bare Mo(110), C atom (bonded to 3 H and C; one of 3 alike) of intact adsorbed GaEt3, coverage 0.89 per nm²
functional: r2SCAN on r2SCAN+rVV10 geometries
remark: at best metastable, as a reacted form is lower
C Bader charge (ground state): 0.00 e
q_Bader(C) with the core hole (hole charge included): -1.11 e
core-hole-induced increase in the adsorbate's Bader electron count (overestimates CT): 0.50

S-covered NiAl(110) at a coverage of 4.3 S atoms/nm², starting from the clean surface, reaction 1/2 S2(g) → S(surface), 0.92 nm² cell
functional: RPBE//r2SCAN+rVV10
remark: r2SCAN+rVV10 missed its lab check
average reaction energy from zero to this coverage: -1.95 eV
coverage-averaged reaction energy, 1.1 nm⁻² → this coverage: -1.93 eV

an adlayer of Cp on Ni/Si-terminated NiSi(111), 1.16 nm² cell
functional: optB88-vdW//rev-vdW-DF2
remark: not checked against measurements
E_form per adsorbate (mean, 0.9 nm⁻², reference states CH4(g), H2(g)): 4.32 eV
E_form per adsorbate (mean, 1.7 nm⁻², reference states CH4(g), H2(g)): 4.37 eV
E_form per adsorbate (mean, 2.6 nm⁻², reference states CH4(g), H2(g)): 4.38 eV
E_form per adsorbate (mean, 5.2 nm⁻², reference states CH4(g), H2(g)): 5.56 eV

gas-phase dissociative ionization e⁻ + CoCl2(PMe3) → CoCl2 + PMe3⁺ + 2 e⁻
functional: r2SCAN-D4//ωB97X-D3(BJ)
remark: not checked against measurements
reaction threshold energy from thermochemistry at 0 K: 8.99 eV

AlAs (aluminium arsenide) (F-43m), Al-site B at the (111) ISF, charge 0
functional: r²SCAN
Bader charge on B at the site closest to the fault plane: 0.28 e
nearest-neighbor distance of B on the site nearest the fault plane: 2.175 Å
QTAIM charge of B at a site remote from the fault: 0.27 e
distance between B and its closest neighboring atom, far from the fault: 2.176 Å
relaxation volume Ω_rel in the bulk-like region distant from the fault: -20.8 Å3

gaseous PH3, 10 Pa in 100 Pa of N2
functional: unimolecular rate theory on ωB97M(2)//PBE0-D3(BJ)
remark: the same calculation in ωB97M-V missed its lab check on main-group rates
decadic logarithm of the maximum total rate coefficient for single-step unimolecular decomposition in s⁻¹ at 100 °C: -36.9
decadic logarithm of the maximum total rate coefficient for single-step unimolecular decomposition in s⁻¹ at 200 °C: -26.8
decadic logarithm of the maximum total rate coefficient for single-step unimolecular decomposition in s⁻¹ at 300 °C: -20.2
decadic logarithm of the maximum total rate coefficient for single-step unimolecular decomposition in s⁻¹ at 400 °C: -15.6

Cu(100), with half a layer of Cl in fourfold hollows (c(2×2)), reaction H2 → H* + H* (on the surface's metal atoms), 1.01 nm² cell, gas at 10 Pa
functional: transition-state theory on r2SCAN+rVV10
remark: this method missed its lab check on barriers; assumes that the H is carried off; with estimated vibrations
log10 of the net rate per site in s⁻¹ at 150 °C, for this reaction in the absence of competing ones: -15.5
log10 of the net rate per site in s⁻¹ at 250 °C, for this reaction in the absence of competing ones: -12.1
log10 of the net rate per site in s⁻¹ at 350 °C, for this reaction in the absence of competing ones: -9.7
log10 of the net rate per site in s⁻¹ at 450 °C, for this reaction in the absence of competing ones: -8.0

P21/c HfO2 with 3.12% of the cations replaced by Ca, charge-balanced by O vacancies at 1.56% site concentration, clamped to the polar phase's (111) plane at +2% biaxial strain, in its own lowest orientation, one quasi-random Hf31CaO63 cell
functional: r2SCAN+rVV10
volumetric mass density: 10.245 g/cm³
effective polar phonon frequency ω_eff: 338 1/cm

Si(100)-(2×1) slab fully F-capped at the dimers, one F per dimer atom, etch step (*Si)2SiF2 + F(g) → (*Si)SiF3 + *Si• (F• breaking the Si-Si back bond; once the site has reacted with 1 F2), 1.18 nm² cell
functional: r2SCAN+rVV10
remark: its electronic state is in doubt
ΔE_ZPE for the reaction, from isolated reactants to product: 0.07 eV

a-Ga-Zn-O (cation ratio Ga:Zn = 5:1), Ga atom (bonded to 5 O; to 4 O without the defect; 3.99 Å from the defect) at an O vacancy holding one H (charge +1; as H on metal; the missing O was bonded to 3 Ga; nearest metals Ga at 1.7 Å, Ga at 1.8 Å, Ga at 2.2 Å, Ga at 3.5 Å and Ga at 3.5 Å)
functional: r²SCAN
remark: such values missed their lab check; a learned potential made the glass; the sign means little, as η is near 1
⁷¹Ga quadrupolar coupling constant C_Q: -15.0 MHz
EFG asymmetry parameter η: 0.96

anatase-based superlattice with TiO2 and GeO2 layers parallel to the (001) plane, 2 and 2 cation planes in turn, stress-free, space group P21/m
functional: HSE06 on r2SCAN+rVV10 geometries
remark: not checked against measurements
calculated bandgap: 3.79 eV

freestanding (001)-oriented HfO2 thin film 12 cation layers thick, cut from the ferroelectric orthorhombic Pca2_1 phase, polar axis c, with 1 × (F⁻ added on the positive face and O replaced by F on the negative face) per 26 Å² cell
functional: LDA on r2SCAN+rVV10 geometries
remark: not checked against measurements
surface energy (mean of both faces, relative to the crystal and free HF and H2O at 0 K): 1.25 J/m^2
relative energy (references: monoclinic P21/c bulk, free HF and free H2O, 0 K): 219.4 meV per cation
bulk energy of the parent phase with respect to monoclinic P21/c bulk: 48.6 meV per cation
vacuum-level shift on going from the negatively to the positively polarised face: -0.46 eV

F adatom on a freestanding 1T-phase ZrS2 monolayer
functional: HSE06
preferred charge state when the Fermi level lies at the middle of the band gap: -1 e
q_max (stable charge states): 1 e
q_min (stable charge states): -1 e

oxygen-deficient monoclinic HfO2 (P21/c) with Y at a cation fraction of 6.25%, compensating vacancies at 1.56% of the oxygen positions and plane-by-plane dopant filling of contiguous cation planes normal to the polar cell's b axis, stress-free, Hf30Y2O63 cell
functional: PBEsol
remark: not checked against measurements
energy difference from the polar Pca2_1 phase, E − E(Pca2_1): -52.8 meV per formula unit

Ta6S (P-1), r2SCAN structure, axes a < c < b
functional: r2SCAN + SOC
ρλ product (constant mean free path, from the direction-averaged conductivity): 35.6 ×10⁻¹⁶ Ω m²

wurtzite GaN with Lu on 8.33% of the cation sites, (0001) film at +3% biaxial strain, one quasi-random Ga44Lu4N48 cell, uniform polarization reversal through the layered hexagonal structure
functional: r²SCAN
remark: the same calculation in r2SCAN+rVV10 missed its lab check; real films switch at far lower fields
intrinsic Ec from the steepest slope of the path (forward): 31.1 MV/cm
intrinsic coercive field for backward switching, from the steepest slope of the energy path: 31.1 MV/cm

a-Si3N4 with 4.3 NH2/nm² and 4.3 NH/nm², reaction Mo(CO)6 → MoC6O6(NH2)* (in which the surface's Si-N bond parts, with what it took from the surface in brackets) at a full inhibitor layer of 1,2,4-triazole (bound by triazole + NH2* → C2H2N3* + NH3; 3.4 per nm²), less one molecule per cell,, 1.16 nm² cell
functional: r2SCAN+rVV10
remark: one patch of a glass that a learned potential made; the slab has a lower form
transition-state O–Si distance (reacting atoms): 2.19 Å
transition-state C–N distance (reacting atoms): 1.49 Å
transition-state Si–N distance (reacting atoms): 1.95 Å

orthorhombic Pca2_1 Hf0.5Zr0.5O2 with La and Ce on 12.5% and 6.25% of the cation sites and compensating V_O on 3.12% of the O sites, stress-free, one quasi-random Hf13Zr13La4Ce2O62 cell, single domain, axis 1 the long one and 3 along the polarization as counted from fluorite
functional: PBEsol
remark: not checked against measurements; the polar phase is strongly distorted
piezoelectric charge constant d33: -1.1 pm/V
piezoelectric charge constant d31: -0.3 pm/V
piezoelectric charge constant d32: -1.5 pm/V
piezoelectric charge constant d15: 2.5 pm/V
piezoelectric charge constant d24: 7.1 pm/V
effective d33,f of a film clamped by its substrate, along c: -1.80 pm/V

Si dangling bond (backed by three O) with added F near the interface of SiO2 on Si(001) (model 4), 3.3 Å into the amorphous SiO2 from interface 1
functional: HISS
remark: one site in one model; shallow levels aren't counted; a lower structure may be missing
stable charge state throughout the Si band gap: 0.00 e

gaseous SiF(NH2)3, name: triaminofluorosilane
functional: ωB97X-D3(BJ)
zero-point energy correction: 2.260 eV

(100) HfF4 surface, reaction Hf* + TMEDA(g) → Hf(TMEDA)* (TMEDA = tetramethylethylenediamine) at a top Hf atom (originally bonded to 6 F), 1.52 nm² cell
functional: ωB97M-V//r2SCAN+rVV10
remark: not checked against measurements
ΔE of ligand uptake: -2.23 eV

a-In–Ga–Zn–O with cation ratio In:Ga:Zn = 2:1:1, O atom (bonded to 3 In and 1 Ga; to 2 In and 1 Ga without the defect; 2.71 Å from the defect) at interstitial H (charge -1; as a hydroxyl; nearest metals Ga at 2.5 Å, Ga at 2.6 Å, In at 2.7 Å, In at 2.7 Å and In at 2.8 Å)
functional: r²SCAN
remark: such values missed their lab check; a learned potential made the glass; metals trap two of the electrons, and in HSE06 such forms are almost never as stable as charge +1; includes a lasting rearrangement of the glass
¹⁷O quadrupolar coupling constant C_Q: -2.17 MHz
EFG asymmetry parameter η: 0.27

gaseous CF3CF=CH2, name: 2,3,3,3-tetrafluoropropene
functional: binary-encounter-Bethe (BEB) theory on Hartree-Fock orbitals with an ωB97M-V threshold
remark: not checked against measurements
ionization rate constant Kiz for Maxwellian electrons at Te = 2 eV: 5.6e-17 m³/s
ionization rate constant Kiz for Maxwellian electrons at Te = 3 eV: 5.7e-16 m³/s
ionization rate constant Kiz for Maxwellian electrons at Te = 5 eV: 4.9e-15 m³/s
ionization rate constant Kiz for Maxwellian electrons at Te = 10 eV: 3.6e-14 m³/s

yttrium-doped ZrO2 in the polar Pca2_1 phase, Y on 18.8% of cation sites with compensating V_O on 4.69% of O sites, stress-free, one quasi-random Zr26Y6O61 cell
functional: HSE06
remark: not checked against measurements; the polar phase is strongly distorted; a more distorted form of the stress-free polar phase is lower
B_VRH: 189 GPa
G_VRH: 82 GPa